DFT results

Compound & Space group & Method & Fermi-level limit for hole doping, measured upward from the top of the valence band [eV] & n-type doping limit below the conduction band minimum [eV] \\
\hline
Ba$_4$HfN$_4$ & P$\bar{1}$ & the study of doping limits (r2SCAN, against HSE06's band edges) & 0.62 & 0.09 \\